Simulation summary

When an O vacancy with added 2 Cl near the interface of SiO2 on Si(001) (model 2) (0.8 Å from interface 1 on the Si side) is calculated with HISS (remark: one site in one model; one charge is only metastable; includes a wider rearrangement of the stack; the same calculation in HSE06 missed its lab check), the +2/0 CTL with respect to the VBM of Si is -0.78 eV, the +1/0 CTL with respect to the VBM of Si is -1.75 eV and the 0/-1 CTL with respect to the VBM of Si is 3.07 eV.